Calculations on PbGe5 (P21) (+2% biaxial strain in the (001) plane) with GGA-PBEsol yield an average in-plane stress (tensile positive) of 1.968 GPa. Calculations on TaTiLaO₆ (No. 33) ((001) in-plane biaxial strain of -2.25%) with GGA-PBE yield an average in-plane stress (tensile positive) of -7.170 GPa. With GGA-PBE, we obtain for β-tridymite SiO₂ (No. 194) ((11-20) in-plane biaxial strain of -2%) an average in-plane stress (tensile positive) of -4.321 GPa. Calculations on Pt₃NbS₆Se₂ (No. 10) ((100) in-plane biaxial strain of -2%) with optB88-vdW yield an average in-plane stress (tensile positive) of -2.780 GPa. Calculations on Ga₂InScO₆ (No. 8) (+3% (001) biaxial strain, out-of-plane dimension fixed) with GGA-PBEsol yield an average in-plane stress (tensile positive) of 8.884 GPa. With GGA-PBE, we obtain for ordered In₀.₅Ga₀.₅AlO₃ (No. 146) (+1.6% (0001) biaxial strain, out-of-plane dimension fixed) an average in-plane stress (tensile positive) of 7.628 GPa. With r²SCAN, we obtain for ZrTi₂Ba₃O₉ (No. 65) (-2.4% (001) biaxial strain, out-of-plane dimension fixed) an average in-plane stress (tensile positive) of -11.66 GPa. With GGA-PBEsol, we obtain for tetragonal HfO₂ ((001) in-plane biaxial strain of +3%) an average in-plane stress (tensile positive) of 16.71 GPa. With DFT-LDA, we obtain for Ni₂CoFe (No. 8) ((001) in-plane biaxial strain of +2%) an average in-plane stress (tensile positive) of 6.870 GPa. With GGA-PBEsol, we obtain for ordered Ge₂.₅Si₀.₅N₄ (No. 216) (-3% (001) biaxial strain, out-of-plane dimension fixed) an average in-plane stress (tensile positive) of -20.32 GPa. Calculations on hexagonal GaN ((0001) in-plane biaxial strain of +3%) with GGA-PBEsol (remark: doubtful) yield an average in-plane stress (tensile positive) of 11.14 GPa. With DFT-LDA, we obtain for CdRbSb (No. 129) ((001) in-plane biaxial strain of +2.4%) an average in-plane stress (tensile positive) of 1.166 GPa. With r²SCAN, we obtain for WMoO6 (P4/nmm) (+1% biaxial strain in the (001) plane) an average in-plane stress (tensile positive) of 4.353 GPa. With DFT-LDA, we obtain for Ge₂Ga₂Te₅ (No. 164) ((0001) in-plane biaxial strain of +1.2%) an average in-plane stress (tensile positive) of 0.982 GPa. Calculations on ordered InSe₀.₅S₀.₅ (No. 6) (+2.4% (001) biaxial strain, out-of-plane dimension fixed) with CHGNet 0.3.0+D3(BJ) (machine-learned potential) yield an average in-plane stress (tensile positive) of 1.214 GPa. Calculations on ordered Ge₀.₅Si₂.₅N₄ (No. 6) (+2% (001) biaxial strain, out-of-plane dimension fixed) with GGA-PBEsol yield an average in-plane stress (tensile positive) of 10.22 GPa.